Calculated properties

formula  space group  functional  result
Rb₃KN₄F₂  Cm, No. 8  HSE06  density of states N(E) averaged over approximately EF ± 0.4 eV 0.341 states/eV per atom; mixing enthalpy with respect to C2/m K₂N₂F and C2/m Rb₂N₂F 3.057 meV per atom
ZrGe₄SiN₈  R3m, No. 160  HSE06  calculated band gap 2.7 eV